Calculated properties

We ran GGA-PBEsol on the [1̄21̄0] step (for a miscut toward (0001)) on the (101̄1) surface of Co (P6₃/mmc) (unreconstructed, terrace ending in a close pair of planes, one layer high, from the vicinal (20-23) surface with terraces 10.0 Å wide, second lowest-energy edge termination in PBEsol, whose least coordinated atom is Co with 7 neighbours) (remark: such dipoles came out smaller than the few measured ones) and found that its electric dipole moment of one repeat length of step (positive for work function change ΔΦ < 0) is 0.121 D.

When the open step along [11-2] on the (111) surface of NiSi2 (fluorite structure, unreconstructed, terrace ending in a whole Si-Ni-Si layer, one layer high, from the vicinal (375) surface with terraces 9.5 Å wide, second lowest-energy edge termination in PBEsol at midway chemical potentials, whose least coordinated atom is Si with 5 neighbours, stoichiometric) is calculated with LDA on rescaled PBEsol geometries (remark: such dipoles came out smaller than the few measured ones), the electric dipole moment of one repeat length of step (positive for work function change ΔΦ < 0) is -0.482 D.